Simulation summary

| crystal | system | functional | strain energy [meV/atom] | average in-plane stress (tensile positive) [N/m] |
|---|---|---|---|---|
| NiClI | sheet, -1% biaxial strain in its plane | SevenNet-0 (machine-learned potential) | 1.537 | -0.630 |